DFT results

* Ru₄YCs₃Si₂P₂(001) (P4/nmm, tetragonal): r2SCAN+rVV10 surface energy σ 0.10 J/m²
* PtNi₂Se₄ (R-3m, rhombohedral): r2SCAN E_f -0.31 eV per atom
* V₄Ca₇LiO₁₂ (P3m1, trigonal): HSE06 net magnetic moment μ 0.04 μ_B/atom
* W₇TiSe₈S₈ (P3m1, trigonal): r2SCAN+D4 average volume per atom 19.6 Å^3/atom
* Hf₃N (P6₃22, hexagonal): r2SCAN calculated band gap 0.00 eV
* Eu3GaO (I4/mcm): r2SCAN ferromagnetic stabilization energy relative to the lowest competing magnetic order -17 meV per magnetic atom
* TcZrC₂ (Pnma, orthorhombic): PBE0 mass density 7.95 g cm⁻³, energy above the convex hull of competing phases 212 meV per atom
* L10 NiCu (P4/mmm): r2SCAN net magnetic moment μ 0.18 μ_B/atom
* GaIn₅Pt₃Rb (Pmmn, orthorhombic): HSE06 calculated band gap 0.00 eV
* SnHg₂Ag₂NbZr₁₄ (P4₂/m, tetragonal): r2SCAN+rVV10 mass density 8.26 g cm⁻³, energy above the convex hull of competing phases 40 meV per atom, atomization energy per atom 5.26 eV per atom, DOS at EF 0.60 per eV per atom
* ordered Mg₄.₅Zn₁.₅As₂Te₃ (P3m1, trigonal): r2SCAN+rVV10 modulus of elasticity in shear 29 GPa, Young's modulus 75 GPa
* Al₂₇Co₆La₂ (R-3m, rhombohedral): r2SCAN E_f -0.36 eV per atom
* Cs2TaVN4 (I-4): r2SCAN+rVV10 average volume per atom 19.5 Å^3/atom
* Mg3NiO4 (Cmcm): r2SCAN+U E_f -2.50 eV per atom
* Ti9S28 (P321): r2SCAN+rVV10 bulk modulus B0 41 GPa
* HfSrF₆ (Fm-3m, cubic): r2SCAN modulus of elasticity in shear 19 GPa, Young's modulus 51 GPa